DFT results

r²SCAN+SOC run on Mg2La [P63/mmc], Al substituting for Mg (Al(Mg)) (site 1 of 2), site fraction 1/24 finished: electronic density of states near the Fermi level (within about 0.4 eV) = 0.953 states/eV per atom
r2SCAN run on Sr2Pd4Zn5 [Fmmm], In substituting for Zn (In(Zn)) (site 3 of 3), site fraction 1/15 finished: electronic density of states near the Fermi level (within about 0.4 eV) = 0.352 states/eV per atom
HSE06 run on AuAg14Bi [Amm2] finished: electronic density of states near the Fermi level (within about 0.4 eV) = 0.260 states/eV per atom
HSE06 run on Ba3Au2In7 [C2/m], neutral Ba vacancy (16-fold site), 36-atom cell finished: electronic density of states near the Fermi level (within about 0.4 eV) = 0.412 states/eV per atom
vdW-DF-C09 run on Sc3Cu2Zn3 [P-62m], Hg substituting for Zn (Hg(Zn)), site fraction 1/9 finished: electronic density of states near the Fermi level (within about 0.4 eV) = 0.802 states/eV per atom
r2SCAN run on Sc10Sn3Sb3 [P-62m] finished: electronic density of states near the Fermi level (within about 0.4 eV) = 0.761 states/eV per atom
r²SCAN+rVV10 run on Sr2Fe3O3Se2 [Pbam], As substituting for Se (As(Se)), site fraction 1/8 finished: electronic density of states near the Fermi level (within about 0.4 eV) = 0.231 states/eV per atom, spin polarization ratio near the Fermi energy = -75.41 %, net μ_spin per cell = 48.98 μ_B, largest single-site spin moment (m_max) = 3.546 μ_B
r2SCAN run on Ta2WMoC4 [P3m1], Hf substituting for Ta (Hf(Ta)) (site 1 of 2), site fraction 1/8 finished: electronic density of states near the Fermi level (within about 0.4 eV) = 0.476 states/eV per atom
TM run on Ta4Nb [I4/m], neutral Nb vacancy (V(Nb)), 25-atom simulation cell finished: electronic density of states near the Fermi level (within about 0.4 eV) = 1.277 states/eV per atom
PBEsol run on Ti3Ru [P4/mmm], Ta substituting for Ti (Ta(Ti)) (14-fold site), site fraction 1/24 finished: electronic density of states near the Fermi level (within about 0.4 eV) = 1.141 states/eV per atom
LDA run on MgCr5Se8 [I-4m2], V substituting for Cr (4-fold site), 1 in 10 (remark: doubtful: the average over energy may be far from the value at the Fermi level itself, and can even change the other way) finished: electronic density of states near the Fermi level (within about 0.4 eV) = 0.336 states/eV per atom, spin polarization ratio near the Fermi energy = 94.41 %
r2SCAN run on AgRhAl4Cu4 [P4/m] finished: electronic density of states near the Fermi level (within about 0.4 eV) = 0.224 states/eV per atom
TASK run on Hf2NbC3 [P-3m1] finished: electronic density of states near the Fermi level (within about 0.4 eV) = 0.217 states/eV per atom
r2SCAN run on Ag2Cu [P-3m1], Ni substituting for Ag (Ni(Ag)) (site 2 of 3), site fraction 1/24 finished: electronic density of states near the Fermi level (within about 0.4 eV) = 0.295 states/eV per atom
HISS run on Sc4AuGa3 [P4/mmm] finished: electronic density of states near the Fermi level (within about 0.4 eV) = 0.416 states/eV per atom
SOGGA run on Y2Pt2Bi [P4/mbm], neutral Pt-on-Y antisite, 30-atom cell finished: electronic density of states near the Fermi level (within about 0.4 eV) = 0.468 states/eV per atom